DFT results

Within HSE06 ΔSCF on r2SCAN geometries, the metal atom (of those within 4 Å) whose 1s level changes most at interstitial H (charge +1) in amorphous In-Ga-Zn oxide (In:Ga:Zn = 1:1:2) (remark: not checked against measurements; a learned potential made the glass; some sites include a lasting rearrangement of the glass) is found to have a scatter (1σ) of the core-level Ga 2p binding-energy shift (over 11 sites where that is Ga) of 0.21 eV, a scatter (1σ) of the core-level In 3d binding-energy shift (over 6 sites where that is In) of 0.25 eV and a scatter (1σ) of the core-level Zn 2p binding-energy shift (over 17 sites where that is Zn) of 0.30 eV. A C atom (in C3H9Si; bonded to 3 H and Si; one of 3 alike) of reacted SiHMe3 (split into C3H9Si (on Pt) and H (on Pt)) on bare Pt(111) (coverage 0.94 per nm²) was studied in RPBE ΔSCF on r2SCAN+rVV10 geometries (remark: its lab check passed, but had no case like this; other products may be lower), where its core-level C 1s binding energy (from the Fermi level, calibrated to one measured line) equals 283.08 eV. The chlorine-germanium pair (Cl_O–Ge_Al) in α-Al2O3 (R-3c) (charge -1, spin 1/2, about C1 symmetry, nucleus: O with 3 Al at 1.78 to 1.88 Å, 2.84 Å from the atom with the most spin) was studied in HSE06 hybrid DFT, where its net p spin on the atom (in its PAW sphere) equals 0.016 electrons. Within HSE06 on r2SCAN geometries, a Ga atom (bonded to 4 O; 3.21 Å from the defect) at an O vacancy holding one H (charge -1; as H on metal; the missing O was bonded to 1 In, 1 Ga and 2 Zn; nearest metals Ga at 1.7 Å, Zn at 1.9 Å, Zn at 1.9 Å, In at 2.6 Å and Ga at 3.2 Å) in amorphous mixed oxide of indium, gallium and zinc in the atomic proportions 4:2:3 (remark: such values missed their lab check; a learned potential made the glass; metals trap two of the electrons, and in HSE06 such forms are almost never as stable as charge +1; the sign means little, as η is near 1) is found to have a quadrupole coupling C_Q of ⁷¹Ga of 17.9 MHz. the reaction 9 W(s) + WH2Cp2(g) → 10 WC(s) + 6 H2(g) was studied in r2SCAN+rVV10//rev-vdW-DF2 (remark: this method missed its lab check, putting depositions too far uphill), where its electronic reaction energy equals -6.09 eV, its reaction free energy with each gas at 1 bar (200 °C) equals -9.73 eV, its reaction free energy with each gas at 1 bar (300 °C) equals -10.22 eV and its reaction free energy with each gas at 1 bar (400 °C) equals -10.72 eV. The germanium-nitrogen pair (Ge_La–N_O) in hexagonal La2O3 (charge +1, spin 1/2, on the O site with 4 La at a mean 2.39 Å, about C1 symmetry, nucleus: La with 7 O at 2.40 to 2.75 Å, 4.98 Å from the atom with the most spin) was studied in r2SCAN on HSE06 geometries (remark: this charge is never the stable one; the isotropic part lacks core polarization), where its isotropic ¹³⁹La hyperfine coupling a equals 34.1 MHz and its axial ¹³⁹La hyperfine coupling b (A∥ = a + 2b) equals 7.72 MHz. the Mo-O hydrolysis step in acidic wet etching of MoO3 (modeled by the MoO2(OH)-OMoO2OH cluster) with aqueous H3O⁺ (no additional explicit waters, 1 M etchant, hydrolysis path) was studied in r2SCAN-D4/SMD//B3LYP-D4 (remark: this method missed its lab check; in ωB97M-V/SMD it lies below a neighboring minimum, so is no barrier from that side; includes the metal's uptake of water; the metal may hold too few waters; with so few waters the separated reactants lie too high, so the etchant seems too reactive; forms with a further bridge, which can be much lower, were left out), where its Gibbs energy of the transition state relative to the separated reactants (Mo-O breaks, 25 °C) equals 44.8 kJ/mol. Within RPBE, Mn-for-Co substitution at the Σ5 (310)[001] STGB of fluorite CoSi2 (1 solute atom per 0.89 nm²) (remark: not checked against measurements; the host has moments that may be an artifact; the fracture surfaces are metastable) is found to have a Rice-Wang change in the work of separation per solute atom (negative if embrittling) (solute at its most stable site on either fracture surface) of -0.37 eV.